DFT results

crystal  symmetry  system  method  Sb Mössbauer isomer shift with respect to InSb [mm/s]  antimony nuclear quadrupole coupling e²Qq [mm/s]  Vzz(Sb) [×10²¹ V/m²]  Sb-site field-gradient asymmetry parameter
Tl2Sb2OF10  P2/c, No. 13  recoil-free γ-ray resonance absorption by antimony-121  DFT-r2SCAN  9.58  2.94  -6.70  0.36
Sr3SbSe4  I4/mmm, No. 139  recoil-free γ-ray resonance absorption by antimony-121  r²SCAN+rVV10  -6.13  -17.73  40.4  0.00
MnAl2Sb2(PO4)6  R-3  121Sb Mössbauer spectrum  DFT-r2SCAN  9.82  -0.83  1.90  0.00
AgBa7Sb2O2  I4/mmm, No. 139  recoil-free γ-ray resonance absorption by antimony-121  r²SCAN+rVV10  1.21  2.48  -5.65  0.07
CuCaBa2Sb2F14  C2/c, No. 15  recoil-free γ-ray resonance absorption by antimony-121  DFT-r2SCAN  -8.83  8.55  -19.5  0.21
SbSe2  Cmcm, No. 63  recoil-free γ-ray resonance absorption by antimony-121  r²SCAN+rVV10  -6.30  1.31  -2.99  0.85
Tl2SbF5  Cmcm  121Sb Mössbauer spectrum  r²SCAN+rVV10  -4.84  12.94  -29.5  0.05
VHfSb  I4/mmm, No. 139  recoil-free γ-ray resonance absorption by antimony-121  DFT-r2SCAN  2.82  -0.06  0.142  0.00
SnRh2Sb  Pmc2_1, No. 26  recoil-free γ-ray resonance absorption by antimony-121  DFT-r2SCAN  1.37  4.27  -9.75  0.90
CuPd9Sb2  P4/mmm, No. 123  recoil-free γ-ray resonance absorption by antimony-121  DFT-r2SCAN  0.57  0.72  -1.64  0.00
Yb2EuSbBr3  P4/mmm, No. 123  recoil-free γ-ray resonance absorption by antimony-121  r²SCAN+rVV10  1.77  1.79  -4.09  0.00
antimony(III) fluoride  P2_12_12_1, No. 19  recoil-free γ-ray resonance absorption by antimony-121  DFT-r2SCAN  -6.81  16.68  -38.0  0.14
SnAu3Sb2  I4/mmm, No. 139  recoil-free γ-ray resonance absorption by antimony-121  DFT-r2SCAN  -1.59  3.64  -8.30  0.00
Bi3La6Sb2Te  C2/m, No. 12  recoil-free γ-ray resonance absorption by antimony-121  r²SCAN+rVV10  1.11  0.38  -0.87  0.72
Tl2NaSbO6  R3, No. 146  recoil-free γ-ray resonance absorption by antimony-121  DFT-r2SCAN  7.66  -0.33  0.76  0.00
Eu2SrSbI3  P4/mmm, No. 123  recoil-free γ-ray resonance absorption by antimony-121  r²SCAN+rVV10  1.50  -0.08  0.187  0.00
BiSc2Sb  P6_3/mmc, No. 194  recoil-free γ-ray resonance absorption by antimony-121  r²SCAN+rVV10  1.37  -0.77  1.75  0.00
SnZrSb  Fddd, No. 70  recoil-free γ-ray resonance absorption by antimony-121  DFT-r2SCAN  -0.33  9.63  -22.0  0.80
Ba6Sb2I3Br  C2/m, No. 12  recoil-free γ-ray resonance absorption by antimony-121  r²SCAN+rVV10  1.10  1.43  -3.25  0.72
BaSbBr  P2_1/m, No. 11  recoil-free γ-ray resonance absorption by antimony-121  r²SCAN+rVV10  -1.04  21.58  -49.2  0.18
Rb2KSbF6  R3  121Sb Mössbauer spectrum  DFT-r2SCAN  -8.18  8.25  -18.8  0.00
YSbO4  C2/c, No. 15  recoil-free γ-ray resonance absorption by antimony-121  DFT-r2SCAN  7.46  3.90  -8.90  0.60
LuLiRb2Sb2  Ibam, No. 72  recoil-free γ-ray resonance absorption by antimony-121  r²SCAN+rVV10  1.33  -4.40  10.0  0.15
Sc5CBi2Sb  P4/mmm, No. 123  recoil-free γ-ray resonance absorption by antimony-121  DFT-r2SCAN  1.36  4.52  -10.3  0.00
Pt4Ca2Si3Sb  P-4m2, No. 115  recoil-free γ-ray resonance absorption by antimony-121  DFT-r2SCAN  1.09  7.27  -16.6  0.00
SbHF6  C2/m, No. 12  recoil-free γ-ray resonance absorption by antimony-121  r²SCAN+rVV10  9.38  -11.81  26.9  0.05
Bi3Y10Sb3  P-62m, No. 189  recoil-free γ-ray resonance absorption by antimony-121  r²SCAN+rVV10  1.65  -2.77  6.32  0.26
Ir2Ca2Sb  C2/c, No. 15  recoil-free γ-ray resonance absorption by antimony-121  DFT-r2SCAN  1.91  -3.63  8.27  0.76
NaSbBr2Cl4  P4_2/m, No. 84  recoil-free γ-ray resonance absorption by antimony-121  r²SCAN+rVV10  3.98  1.51  -3.45  0.00
Pt6PdSb2  Immm, No. 71  recoil-free γ-ray resonance absorption by antimony-121  DFT-r2SCAN  1.37  7.55  -17.2  0.25
InAgSbSe4  Imma, No. 74  recoil-free γ-ray resonance absorption by antimony-121  r²SCAN+rVV10  -4.21  -0.81  1.85  0.53
Ag2KSbBr8  P-1, No. 2  recoil-free γ-ray resonance absorption by antimony-121  r²SCAN+rVV10  -4.09  1.37  -3.14  0.43